DFT results

[TASK] an N vacancy with added 2 H near the interface of Al2O3 on Al0.25Ga0.75N(0001), 1.5 Å into the Al0.25Ga0.75N from interface 1, the Ga face, (0001), of Al0.25Ga0.75N against Al2O3 (remark: one site in one model; the same calculation in HSE06 missed its lab check): +1/-1 CTL relative to the Al0.25Ga0.75N VBM = 2.63 eV